DFT results

As on Ga's site next to Te on As's site in zinc-blende GaAs (space group F-43m) (charge 0, spin 1/2, about C3v symmetry) was studied in r2SCAN on HSE06 geometries, where its net spin magnetization summed over all As sites equals 0.81 electrons, its net spin magnetization summed over all Ga sites equals 0.17 electrons and its net spin magnetization summed over all Te sites equals 0.02 electrons.